First-principles data

With PET-MAD-S 1.6 (machine-learned potential), we obtain for ScAg2GaS4 [#1] a formation enthalpy of -1.0 eV per atom.